When the short-circuited Mo(110)/Pca2_1-ZrO2(001)/Mo(110) heterostructure (8 cation planes thick, bcc Mo strained to fit the film, abrupt single-domain model, polarization counted from cubic fluorite, with 1/2 N added for each outermost cation at its top interface, polarized toward the top interface, planes counted from the interface that the polarization points away from) is calculated with r²SCAN+rVV10 (remark: not checked against measurements), the mean cation Bader charge in cation plane 7 is 2.67 e and the mean cation Bader charge in cation plane 8 is 2.43 e. When an MFM capacitor at 0 V (ferroelectric: tetragonal P4mm PbTiO3 (001), both electrodes: Rh (001)) (film 16 cation planes thick, bottom/top terminal layers TiO2/PbO, fcc Rh electrodes adopting the film's in-plane lattice parameter, abrupt, single-domain, polarization directed toward the upper interface, layer count begins at the interface the polarization points away from) is calculated with r²SCAN+rVV10 (remark: not checked against measurements), the mean cation Bader charge in cation plane 7 is 2.29 e, the mean cation Bader charge in cation plane 8 is 1.43 e, the mean cation Bader charge in cation plane 9 is 2.29 e, the mean cation Bader charge in cation plane 10 is 1.43 e, the mean cation Bader charge in cation plane 11 is 2.29 e and the mean cation Bader charge in cation plane 12 is 1.43 e.